Calculated properties

r²SCAN+U gives CsO₂V [I4̄2d, #122] a net spin moment of 0.0 μB/atom.

r²SCAN+U+rVV10 gives CrCs₂F₅Na [I4/mmm, #139] a net spin moment of 0.0 μB/atom.

r²SCAN+U predicts that Fe₂KO₅Sb [C2/c, #15] has a net spin moment of 0.0 μB/atom.

DFT-PBE gives B₂C₆Li₃ [P6/mmm, #191] a net spin moment of 0.0 μB/atom.

r²SCAN+rVV10 gives O₂Rb₂Sn [P2₁2₁2₁, #19] a net spin moment of 0.0 μB/atom.

r²SCAN+rVV10 predicts that Br₆Rb₂Sb [Fm3̄m, #225] has a net spin moment of 0.0 μB/atom.

DFT-r2SCAN gives BrIV [Pnma, #62] a net spin moment of 1.0 μB/atom.

DFT-r2SCAN gives Nb₂SnTi₂ [R3̄m, #166] a net spin moment of 0.0 μB/atom.

DFT-r2SCAN predicts that LaYSi4 [I-4m2] has a net spin moment of 0.0 μB/atom.

DFT-r2SCAN predicts that BaSrGdNbO6 [F-43m] (remark: the magnetic order is undecided) has a net spin moment of 0.7 μB/atom.

r²SCAN+rVV10 gives ordered Ta₀.₅Nb₀.₅S₂ [R3m, #160] a net spin moment of 0.3 μB/atom.

r²SCAN+rVV10 predicts that AgP₂S₆Tl [P3̄1c, #163] has a net spin moment of 0.0 μB/atom.

DFT-r2SCAN gives Co₂PdPt [P4/mmm, #123] a net spin moment of 1.2 μB/atom.

r²SCAN+rVV10 predicts that AlLiTe₄Zn₂ [I4̄2m, #121] has a net spin moment of 0.0 μB/atom.

DFT-r2SCAN gives Zn3NiS4 [Pm-3m] a net spin moment of 0.0 μB/atom.

DFT-r2SCAN gives GaLa [Pnma, #62] a net spin moment of 0.0 μB/atom.